Computed values

a-InGaZnO$_{4}$ (cooling rate 270 K/ps), O atom (bonded to 2 In and 1 Ga; 3.62 Å from the defect) at interstitial H (charge +1; as a hydroxyl; nearest metals Ga at 2.6 Å, Zn at 2.7 Å, In at 2.7 Å, In at 3.0 Å and In at 3.0 Å); DFT-r2SCAN (remark: not checked against measurements; a learned potential made the glass; includes a lasting rearrangement of the glass; without the cell's charged background, about 0.2 eV higher per unit of positive charge; with the core hole its sign may differ); initial-state O 1s binding-energy shift (relative to its element's mean in the defect-free film): -0.16 eV; initial-state O 1s binding-energy shift (relative to the same atom without the defect): 0.03 eV